| Compound | Case | Theory | Remark | Peak cross-section of the O K-edge absorption (1st of 3 peaks) [Mb] | Peak cross-section of the O K-edge absorption (2nd of 3 peaks) [Mb] | Peak cross-section of the O K-edge absorption (3rd of 3 peaks) [Mb] |
|---|---|---|---|---|---|---|
| InGaZnO4 (amorphous) | O atom (neighbours Ga at 1.87 Å (which has 4 O), Ga at 1.90 Å (4 O), In at 2.13 Å (5 O); 2.42 Å from the defect) at an O vacancy (charge +2; the missing O was bonded to 3 In and 1 Ga; nearest metals In at 2.2 Å, Ga at 2.4 Å, In at 2.4 Å, In at 2.6 Å and Ga at 3.4 Å), 1 eV broadening, energy scale calibrated to ZnO's measured peak | r2SCAN with a full core hole | not checked against measurements; a learned potential made the glass | 1.13 | 1.14 | 0.70 |